Simulation summary

formula, symmetry, functional, remark, net magnetic moment μ [Bohr magnetons per atom], experiment
CeZr₂N₄, R3̄m, r²SCAN, -, 0.00, -
BaCa2Ti2H14, I4/mmm, r²SCAN, -, 0.00, -
LiCa2RhN2, Pmmm, r²SCAN, -, 0.00, -
CsLi2PS4, I-42m, r²SCAN, -, 0.00, -
Ti2Cu2SiP, P4mm, r²SCAN, -, 0.00, -
CaNiSi2, Cmcm, r²SCAN, -, 0.00, -
Ge2SbP3, Pnma, r²SCAN, -, 0.00, -
ThRhBi, Pnma, r2SCAN+rVV10, -, 0.00, -
CaBeB₂O₅, C2, r2SCAN+rVV10, -, 0.00, -
PbCdP₂Se₆, P2₁, r2SCANh, -, 0.00, -
RbTl₃IBr₃, Pm3̄m, r2SCAN+rVV10, -, 0.00, -
Ga₂PHSe, P3̄m1, rev-vdW-DF2, -, 0.00, -
LiNbCo2, I4/mmm, r²SCAN, -, 0.00, -
LiTa₃C₄, Pm3̄m, r²SCAN, -, 0.00, -
NaSCN, R3m, HSE06, -, 0.00, -
YGaC₃, P6/mmm, r²SCAN, -, 0.00, -
Li₂HfCl₆, P3̄1m, r2SCAN+rVV10, -, 0.00, -
ZnH₄C₄O₄, C2, r²SCAN, -, 0.00, -
PrNi2Ge2, I4/mmm, r²SCAN, 4f moments left out, 0.00, -
Sr2Ta2O7, Cmc21, r2SCAN+rVV10, -, 0.00, -
LaCoO3, R-3c, r²SCAN, -, 0.00, "LaCoO3 (perovskite, pseudocubic): saturation moment per atom 0.7 μB (10 K, per Co, at 25 kOe in plane; epitaxial film, tensile-strained on SrTiO3/Si(100), SQUID magnetometry)"
NaSbO₂, P2₁, HSE06, -, 0.00, -
RaSrAs₂, P6̄m2, r2SCAN+rVV10, -, 0.00, -
Rb₂GeBr₂Cl₂, Fmm2, r2SCAN+rVV10, -, 0.00, -
BaHgTiSe₄, Ama2, r²SCAN, -, 0.00, -
Li₂S, P4/nmm, r²SCAN, -, 0.00, -
WSe₄, Cm, r2SCAN+D4, -, 0.00, -
BaP₃, P2₁/c, r2SCAN+rVV10, -, 0.00, -
Cs₃SiS₃, C2/m, r2SCAN+rVV10, -, 0.00, -
LiInTeCl₂, Pmn2₁, r²SCAN, -, 0.00, -
CsNi₂Sb₂, C2/m, r²SCAN, -, 0.00, -
Ba₄PtCd₃, Im3̄m, r2SCAN+rVV10, -, 0.00, -